First-principles data

Within r²SCAN with spin–orbit coupling, hafnium disulfide (HfS2) [R-3m] is found to have a hole-band spin splitting of 0.00 meV, a VB spin-splitting coefficient α of 0.00 eV Å, a spin splitting Δ_CB of 0.00 meV and a CB spin-splitting coefficient α of 0.00 eV Å.

Within DFT-HSE06, IrKCsF6 [P312] is found to have a calculated minimum vertical gap between the valence and conduction bands of 2.20 eV.

Within r²SCAN+rVV10, CsP7 [Pbcm] is found to have an E_hull of 0.0 meV per atom, a cohesive energy E_c of 3.46 eV per atom and a density of 2.78 g/cc.

Within r²SCAN+rVV10, C20H20AsF6O4S8 [P-1] is found to have a C 2p PDOS per atom integrated over occupied states of 2.6, an occupied C 2p band center relative to the Fermi level of -6.86 eV, a H 1s PDOS per atom integrated over occupied states of 0.6, an occupied H 1s band center relative to the Fermi level of -6.86 eV, an As 4s PDOS per atom integrated over occupied states of 0.6 and an occupied As 4s band center relative to the Fermi level of -13.30 eV.

ordered Ta2.5Nb0.5Mn2 [P4/mmm] was studied in DFT-r2SCAN, where its ε_2 at 0.5 eV excluding the intraband (Drude) term equals 39, its ε_2 at 0.75 eV excluding the intraband (Drude) term equals 22, its ε_2 at 1 eV excluding the intraband (Drude) term equals 28, its ε_2 at 1.25 eV excluding the intraband (Drude) term equals 33, its ε_2 at 1.5 eV excluding the intraband (Drude) term equals 31 and its ε_2 at 2 eV excluding the intraband (Drude) term equals 31.

Within r²SCAN+U, CaCrP2O8 [P-3] is found to have an E_hull of 74 meV per atom and a density of 3.45 g/cc.

NaScS2O8 [C2/m] was studied in r²SCAN shifted to the HSE06 gap, where its direct optical absorption onset E_onset at 1 μm⁻¹ equals 6.40 eV, its calculated blueshift of the absorption onset from the bandgap equals 0.22 eV, its direct optical absorption onset E_onset at 10 μm⁻¹ equals 6.75 eV, its direct absorption coefficient at 589 nm equals 0.00 per μm and its ideal solar conversion efficiency of a 0.5 micron thick PV cell without phonon-assisted absorption equals 0.0 %.

Within DFT-HSE06, Ra3Cm2MoO9 [P-3m1] is found to have a calculated band gap E_g of 2.5 eV.

UYF6 [Fm-3m] was studied in r²SCAN+U, where its nearest-neighbour bond length d(Y–F) equals 2.18 angstrom and its nearest-neighbour bond length d(U–F) equals 2.33 angstrom.

EuRbO2 [R-3m] was studied in DFT-r2SCAN, where its VBM offset between the two spin channels equals 1.43 eV and its energy of the other spin channel's band edge above the conduction band minimum equals 2.80 eV.

Ca2Ru2CAs2 [C2/m] was studied in DFT-r2SCAN, where its plasma energy equals 3.51 eV, its root-mean-square Fermi velocity equals 4.25 ×10⁵ m/s, its ρ_0λ product equals 18.9 ×10⁻¹⁶ Ω m², its lowest plasma frequency ω_p equals 1.99 eV, its largest intraband plasma frequency equals 4.49 eV and its product of resistivity and electron mean free path along the most favourable axis equals 12.8 ×10⁻¹⁶ Ω m².

Pt3NiSr2Ge4 [P-4m2] was studied in DFT-r2SCAN, where its atomic volume equals 19 Å³ per atom.

Na2SeO3 [P21/c] was studied in DFT-r2SCAN, where its valence-band separation E_v1 − E_v2 equals 0.05 eV.

Within r²SCAN+rVV10, ZrGa2Cl6 [P21/c] is found to have a Ga 4s PDOS per atom integrated over occupied states of 2.0, a centre of gravity of the occupied Ga 4s states with respect to the top of the valence band of -2.32 eV, a Ga 4p PDOS per atom integrated over occupied states of 0.8, a Zr 4d PDOS per atom integrated over occupied states of 2.4, a Cl 3p PDOS per atom integrated over occupied states of 5.4 and a centre of gravity of the occupied Cl 3p states with respect to the top of the valence band of -2.49 eV.

Within r²SCAN with spin–orbit coupling, ScY2Li3Se6 [C2/m] is found to have a hole-band spin splitting of 0.00 meV, a VB spin-splitting coefficient α of 0.00 eV Å, a spin splitting Δ_CB of 0.00 meV and a CB spin-splitting coefficient α of 0.00 eV Å.

MnRh2Se4 [Fd-3m] was studied in DFT-r2SCAN, where its Mn 3d PDOS per atom integrated over occupied states equals 5.3, its centre of gravity of the occupied Mn 3d states with respect to the top of the valence band equals -3.02 eV, its Rh 4d PDOS per atom integrated over occupied states equals 8.0, its centre of gravity of the occupied Rh 4d states with respect to the top of the valence band equals -2.33 eV, its Se 4p PDOS per atom integrated over occupied states equals 4.5 and its centre of gravity of the occupied Se 4p states with respect to the top of the valence band equals -3.35 eV.

Within r²SCAN+U, TlSrCrF6 [Imma] is found to have a Cr spin moment magnitude (with SOC) of 2.39 μB and a total spin magnetic moment with spin-orbit coupling of 3.00 μB per formula unit.

Within DFT-r2SCAN, V10Si6P [P-31m] is found to have an elastic constant C11 of 398 GPa, an elastic constant C12 of 121 GPa, an elastic constant C13 of 95.1 GPa, an elastic constant C33 of 379 GPa, an elastic constant C44 of 124 GPa and an elastic constant C15 of 14.1 GPa.

Within DFT-r2SCAN, BaIrGa3 [Imma] is found to have an ε_2 at 0.5 eV excluding the intraband (Drude) term of 19, an ε_2 at 0.75 eV excluding the intraband (Drude) term of 18, an ε_2 at 1 eV excluding the intraband (Drude) term of 22, an ε_2 at 1.25 eV excluding the intraband (Drude) term of 20, an ε_2 at 1.5 eV excluding the intraband (Drude) term of 23 and an ε_2 at 2 eV excluding the intraband (Drude) term of 21.

Au3Y [Fm-3m] was studied in DFT-r2SCAN, where its 450 nm reflectance equals 47 %, its 550 nm reflectance equals 78 %, its 633 nm reflectance equals 85 % and its 650 nm reflectance equals 85 %.

Ga3ZnCu [C2/m] was studied in DFT-r2SCAN, where its real part of the relative permittivity at 633 nm equals -26 and its ε_2 at 633 nm equals 24.

PbAgLa [P63mc] was studied in DFT-r2SCAN, where its La 5d PDOS per atom integrated over occupied states equals 2.1, its occupied La 5d band center relative to the Fermi level equals -2.33 eV, its La 4f PDOS per atom integrated over occupied states equals 0.2, its occupied La 4f band center relative to the Fermi level equals -1.78 eV, its Ag 4d PDOS per atom integrated over occupied states equals 9.7 and its occupied Ag 4d band center relative to the Fermi level equals -5.25 eV.

Within DFT-r2SCAN, Ba8PtAu4 [R-3m] is found to have a nearest-neighbour bond length d(Ba–Pt) of 3.20 angstrom and a nearest-neighbour bond length d(Ba–Au) of 3.23 angstrom.

Within DFT-r2SCAN, CuNi5Co2 [Immm] is found to have an ε_2 at 0.5 eV excluding the intraband (Drude) term of 82, an ε_2 at 0.75 eV excluding the intraband (Drude) term of 57, an ε_2 at 1 eV excluding the intraband (Drude) term of 49, an ε_2 at 1.25 eV excluding the intraband (Drude) term of 39, an ε_2 at 1.5 eV excluding the intraband (Drude) term of 34 and an ε_2 at 2 eV excluding the intraband (Drude) term of 24.